{"compound": "fcc Ni", "system": "Sb at a substitutional site (Sb_Ni)", "method": "PBEsol", "site-projected magnetic moment at the solute, μ_solute [μ_B]": 0.0, "defect-induced change in total magnetic moment [μ_B]": -3.4}